Formula	Symmetry	System	Functional	Remark	Result
Br3 Cs1 K2	#139	-	PET-OMat-S (machine-learned potential)	-	bulk modulus B 12 GPa
Sc2SbSe	P-6m2	(11-20) surface, 7.9 Å film	DFT-HSE06	doubtful: it includes the strain energy of another functional's geometry	surface energy σ 0.9 J/m²
ordered Sn0.125Ge0.625Si0.25	#25	Pb_Sn defect, 1 in every 4 substituted	r²SCAN+rVV10+SOC	-	energy of substitution 0.6 eV
Cr1 Mg2 S8 Y3	#166	-	DFT-HSE06	-	calculated width of the largest electronic gap close to E_F 2.042 eV; calculated E_gap (HOMO-LUMO) 2.042 eV; largest single-site spin moment (m_max) 3.060 μ_B
La1 Ni1 P2 V1	#119	-	r²SCAN+rVV10	doubtful: it includes the strain energy of another functional's geometry	E_form -1.1 eV/atom
ordered Mg0.5Cd0.25Hg0.25Te	#38	I_Te defect (next to 1 Cd, 1 Hg and 2 Mg), 1 in every 16 substituted	r²SCAN+D3(BJ)-ATM	-	calculated width of the largest electronic gap close to E_F 1.266 eV; calculated E_gap (HOMO-LUMO) 0.000 eV
Ca3 Cu1 Rh1(001) surface	#59	19.4 Å thin film	GAM	-	surface energy σ 0.7 J/m²
rock-salt strontium monosulfide(110) surface	-	6.3 Å thin film	rVV10	doubtful: it includes the strain energy of another functional's geometry	surface energy σ 1.1 J/m²